trigonal Zn₆SeO₅ [P31m, trigonal]; PET-MAD-S 1.6+D3(BJ) (machine-learned potential); mixing energy relative to ZnO and ZnSe in the P63mc structure: 70.74 meV per atom